First-principles data

r²SCAN run on In4GaAs2Bi3 (I-4m2), (100) surface, 6.9 Å thick layer (remark: doubtful) finished: N(E) within ~0.2 eV of EF = 0.115 states/eV per atom
PBE+D3 run on Na3LiS4 (P3m1) finished: theoretical maximum gap around the Fermi energy = 1.247 eV, theoretical energy gap between occupied and unoccupied states = 1.247 eV
r2SCAN+SOC run on ThSbTe (P4/nmm), (100) surface, 10.9 Å thick layer finished: N(E) within ~0.2 eV of EF = 0.420 states/eV per atom
vdW-DF-cx run on GeBiSb3Te7 (P3m1), neutral Sb-site vacancy (site 2 of 3), 36-atom cell, μi = μi(pure element) (remark: doubtful: it includes the strain energy of another functional's geometry) finished: defect formation energy = 1.72 eV
r²SCAN run on Mg5ZnCdSe7 (Imm2), neutral Mg-site vacancy (site 3 of 5), 28-atom cell, μi = μi(pure element) finished: defect formation energy = 4.67 eV
GGA-PBEsol run on WGeSi (I4mm), (110) surface, 11.5 Å thick layer finished: average distance from each atom to its closest neighbor = 2.554 Å, slab thickness between the outermost nuclei = 9.559 Å, minimum distance between any two atoms = 2.484 Å
GGA-PBEsol run on NaCdSb (Pnma), (010) surface, 11.8 Å film finished: conduction band minimum below the vacuum level = 3.66 eV
DFT-LDA run on NbTi (Cmmm), (100) surface, 9.7 Å thick layer (remark: doubtful: it includes the strain energy of another functional's geometry) finished: γ_surf = 2.40 J/m²
GGA-PBEsol run on MnCo4Ni3 (P-4m2), neutral Ni-on-Mn antisite defect, 32-atom cell, μi = μi(pure element) finished: defect formation energy = -0.01 eV
GGA-PBEsol run on Hf2Zr2P4I3Cl, ultrathin sheet finished: heat of formation = -0.92 eV/atom
DFT-LDA run on BiSbSeS2 (R3m) (remark: doubtful: it includes the strain energy of another functional's geometry) finished: mixing energy relative to BiSbS3 and BiSbSe3 in the R3m structure = -11.43 meV atom⁻¹
GGA-PBEsol run on Na6S5O (P31m) finished: effective mass of electrons = 0.35 m₀
r²SCAN run on TaNbP2 (Imm2), Zr substituting for Ta, 1 in 9 finished: lattice parameter a = 3.330 Å, lattice parameter b = 3.346 Å, c-axis lattice parameter = 11.48 Å, ⟨d⟩ from the doped site to its 6 NNs = 2.590 Å, volume change per atom = 0.853 %
r²SCAN run on MgCdZn3Se5 (Imm2), (100) surface, 4.1 Å film finished: average distance from each atom to its closest neighbor = 2.410 Å, slab thickness between the outermost nuclei = 2.578 Å, minimum distance between any two atoms = 2.360 Å
PBE+D3(BJ) run on Li2CuS2 (P-4m2), neutral S-site vacancy, biaxial ε∥ = -1.5%, (001) plane in the ordered lattice's basis, cell size 30 atoms finished: N(E) within ~0.4 eV of EF = 0.421 states/eV per atom
HSE06@PBE run on Mg2SSe (R-3m) finished: theoretical Eg^dir = 3.776 eV